According to HSE06, RbPrZnS3 [Cmcm, no. 63] has a highest vibration at Γ, without the longitudinal shift, in HSE06 of 316 cm⁻¹, a strength of the strongest infrared line in HSE06 of 748 km/mol per formula unit, a strength per volume of all the infrared lines in HSE06 of 11.43 km/mol per Å³, a share of the strongest infrared line in the strength of all, in HSE06 of 39 % and a frequency of the strongest infrared line in HSE06 of 166 cm⁻¹.